{"formula": "ordered Mg0.375Hg0.125Zn0.5Se", "sg": "P3m1", "xc": "PET-MAD-S 1.6 (machine-learned potential)", "Voigt–Reuss–Hill shear modulus [GPa]": 21.06, "polycrystalline Young's modulus (Hill) [GPa]": 55.74, "elastic constant C11 [GPa]": 81.32, "elastic constant C12 [GPa]": 39.55, "elastic constant C13 [GPa]": 33.30, "elastic constant C33 [GPa]": 98.98}
{"formula": "TaPdAl", "sg": "I4mm", "xc": "PET-OMat-S (machine-learned potential)", "softest optical mode frequency at q = 0 (negative if unstable) [cm⁻¹]": 115.3}
{"formula": "CuCN2 (copper carbodiimide)", "sg": "Cmcm", "case": "in the unit cell of NiCN2", "xc": "PBEsol+DMFT", "calculated band gap [eV]": 0.00}
{"formula": "ScZr2Si", "sg": "I-4m2", "case": "in the unit cell of ScZr2Al", "xc": "LDA", "DOS near EF (about ±0.2 eV) [states/eV per atom]": 1.039, "mean Fermi speed [10⁵ m/s]": 2.746}
{"formula": "HfSiO4", "sg": "I41/amd", "case": "+1% biaxial strain in the (110) plane", "xc": "HSE06", "calculated lowest direct band-gap energy E_dir [eV]": 7.580, "ΔE vs. the undeformed cell [meV/atom]": 2.354, "mean in-plane stress (negative in compression) [GPa]": 3.475}
{"formula": "SrZnSb", "sg": "C2/m", "xc": "HSE06", "V/N [Å³/atom]": 29.9}
{"formula": "CdY4Zn2Al", "sg": "R-3m", "xc": "r2SCAN+D3(BJ)", "V/N [Å³/atom]": 23.4}
{"formula": "WPtAg", "sg": "P4/nmm", "xc": "PBEsol", "elastic constant C33 [GPa]": 290.8, "elastic constant C44 [GPa]": 72.60, "ν (Hill average)": 0.334, "polycrystalline P-wave velocity [km s⁻¹]": 4.321, "polycrystalline shear wave velocity [km s⁻¹]": 2.155, "Debye temperature derived from elastic moduli [K]": 287.7}